Cd₂Sc₃InO₈ (space group #166), -3.6% biaxial strain parallel to (0001) by revM11 → calculated band gap 9.68 eV
KSeO2F (space group P21/m) by evGW0@r2SCAN → calculated band gap 7.54 eV